Simulation summary

crystal; symmetry; case; functional; result; observed
cubic hafnium metal; Fm-3m, no. 225; -; LDA; density of states N(E) averaged over approximately E_F ± 0.4 eV 1.401 states/eV per atom; -
Ni; Fm-3m; (111) surface, 10.0 Å film; LDA; work function Φ 5.33 eV; work function = 5.22 eV (fcc, single crystal, (111) face, thermionic emission)
zinc-blende indium monophosphide(110) slab; F-43m, no. 216; 6.2 Å thick; PET-OMat-S (machine-learned potential); E_surf 0.62 J/m^2; surface energy = 0.86 J/m² (single crystal, (110) face, indentation bend fracture)
BSbO4; I-4; (100) surface, 7.2 Å film; MACE-MPA-0 (machine-learned potential); E_surf 1.08 J/m^2; -